Computed values

K$_2$Hg$_3$Br$_8$ in C2/m; r2SCAN+rVV10; volume 35 Å³ per atom
TiTa$_2$ in P4$_2$/mnm; r2SCAN; mean Bader charge (Ti) 0.83 e; mean Bader charge (Ta) -0.41 e